r²SCAN+rVV10 predicts that RhPb15K8Cs8Cl48 (space group P-1) (remark: the magnetic order is undecided) has a maximum local magnetic moment of 0.73 Bohr magnetons, a saturation magnetisation μ_0M_s of 0.00 T and a min(E_non-FM) − EFM of 0.0 meV per magnetic atom.
DFT (r2SCAN) predicts that RbPt5Ge2 (space group P4/mmm) (remark: the magnetic order is undecided) has a maximum local magnetic moment of 0.23 Bohr magnetons, a saturation magnetisation μ_0M_s of 0.04 T, an abs((N_↑ − N_↓)/(N_↑ + N_↓)) at EF of 12 % and a min(E_non-FM) − EFM of 0.0 meV per magnetic atom.
DFT (r2SCAN) predicts that CrAlO3 (space group R-3) has a maximum local magnetic moment of 2.38 Bohr magnetons, a saturation magnetisation μ_0M_s of 0.00 T and a min(E_non-FM) − EFM of -97 meV per magnetic atom.
DFT (r2SCAN) gives MnCo5Ga2 (space group I4/mmm) a maximum local magnetic moment of 3.26 Bohr magnetons, a saturation magnetisation μ_0M_s of 1.31 T, an abs((N_↑ − N_↓)/(N_↑ + N_↓)) at EF of 41 % and a min(E_non-FM) − EFM of 5 meV per magnetic atom.